DFT results

| crystal | symmetry | method | result |
|---|---|---|---|
| Ir8HfMg3 | P3m1, trigonal | MACE-MPA-0 (machine-learned potential) | arithmetic mean of the Voigt and Reuss shear moduli 48.51 GPa; VRH Young's modulus 135.2 GPa; single-crystal elastic constant C11 309.5 GPa; single-crystal elastic constant C12 173.9 GPa; single-crystal elastic constant C13 159.6 GPa; single-crystal elastic constant C33 306.8 GPa |
| RuLa2LiO6 | C2/m, monoclinic | SevenNet-l3i5 (machine-learned potential) | arithmetic mean of the Voigt and Reuss shear moduli 40.52 GPa; VRH Young's modulus 106.0 GPa; Poisson's ratio (Hill) 0.308; aggregate compressional wave velocity VP 4.793 km/s; polycrystalline transverse sound velocity 2.524 km/s; elastic Debye temperature θD 361.3 K |